NbTe2Br2 [P-1] (on the lattice of NbSe2Br2) was studied in r²SCAN+D3(BJ) (remark: without LO-TO splitting), where its top optical phonon equals 279 cm-1.